First-principles data

SOGGA gives the (010) surface of Pd5CuGa6 [Cmmm] (19.5 Å film) (remark: doubtful: it includes the strain energy of another functional's geometry) a surface energy of 1.1 J/m2.
MACE-MPA-0 (machine-learned potential) gives the (100) surface of BaScSn [P4/nmm] (12.4 Å film) a surface energy of 0.6 J/m2.
WC predicts that orthorhombic Ga<sub>5</sub>NPAs<sub>3</sub>(100) surface [Imm2, No. 44] (7.6 Å film) (remark: doubtful: it includes the strain energy of another functional's geometry) has a surface energy of 0.7 J/m2.
MACE-MPA-0 (machine-learned potential) gives the (100) surface of CrIr2Rh [I-4m2] (7.5 Å film) a surface energy of 2.5 J/m2.